Simulation summary

The fluorine–vacancy complex (F_O–Va_O) in A-type lanthanum sesquioxide (charge -3, spin 1, on the O site with 6 La at a mean 2.73 Å and the O site with 4 La at a mean 2.39 Å, about C1 symmetry, nucleus: La with 6 O at 2.41 to 2.94 Å, 3.71 Å from the atom with the most spin) was studied in HSE (remark: the ground state is unsure), where its net spin on the atom (in its Voronoi cell) equals 0.109 electrons, its net p spin on the atom (in its PAW sphere) equals 0.005 electrons, its net d spin on the atom (in its PAW sphere) equals 0.042 electrons and its net f spin on the atom (in its PAW sphere) equals 0.006 electrons.
Within HSE, the magnesium–phosphorus complex (Mg_Si–P_C) in 4H-carborundum (P6_3mc) (4H polytype, charge +2, spin 3/2, on the quasi-cubic site of C and the quasi-cubic site of Si, about C3v symmetry, nucleus: P with 3 Si at 2.17 Å and 1 Mg at 2.39 Å, part of the defect, 3.18 Å from the atom with the most spin) is found to have a net spin on the atom (in its Voronoi cell) of 0.215 electrons, a net s spin on the atom (in its PAW sphere) of 0.021 electrons, a net p spin on the atom (in its PAW sphere) of 0.133 electrons and a net d spin on the atom (in its PAW sphere) of 0.004 electrons.
The magnesium–copper complex (Mg_Hf–Cu_i) in monoclinic hafnium(IV) oxide (charge +2, spin 1/2, about C1 symmetry, nucleus: Hf with 7 O at 2.03 to 2.26 Å, 2.12 Å from the atom with the most spin) was studied in HSE, where its net spin on the atom (in its Voronoi cell) equals -0.013 electrons, its net s spin on the atom (in its PAW sphere) equals -0.001 electrons, its net p spin on the atom (in its PAW sphere) equals -0.001 electrons and its net d spin on the atom (in its PAW sphere) equals -0.014 electrons.
Within DD-PBE0 on HSE06 geometries, Ga on Hf's site next to a vacancy of O in HfZrO4 (Pc) (polar orthorhombic phase, Hf and Zr in alternate (001) planes, charge 0, spin 1/2, on the O site with 2 Hf and 1 Zr at a mean 2.11 Å, about C1 symmetry, nucleus: Hf with 6 O at 2.00 to 2.23 Å, 3.97 Å from the atom with the most spin) (remark: this charge is never the stable one) is found to have a net spin on the atom (in its Voronoi cell) of 0.052 electrons.
The indium–platinum complex (In_Si–Pt_Si) in elemental silicon (Si) (charge 0, spin 1/2, about Cs symmetry, nucleus: In with 3 Si at 2.54 to 2.55 Å and 1 Pt at 2.63 Å, part of the defect, 3.95 Å from the atom with the most spin) was studied in PBEsol on HSE06 geometries, where its net spin on the atom (in its Voronoi cell) equals 0.016 electrons.
The niobium–hydrogen complex (Nb_Zr–H_i) in monoclinic zirconium(IV) oxide (charge +1, spin 1/2, about C1 symmetry, nucleus: Zr with 7 O at 2.05 to 2.28 Å, 3.43 Å from the atom with the most spin) was studied in r2SCAN on HSE06 geometries, where its net spin on the atom (in its Voronoi cell) equals 0.006 electrons.
The fluorine–hydrogen complex (F_O–H_i) in hafnon (hafnium(IV) silicate) (charge +1, spin 1/2, about C1 symmetry, nucleus: Hf with 8 O at 2.11 to 2.27 Å, 4.11 Å from the atom with the most spin) was studied in PBEsol on HSE06 geometries (remark: this charge is never the stable one), where its net spin on the atom (in its Voronoi cell) equals 0.007 electrons.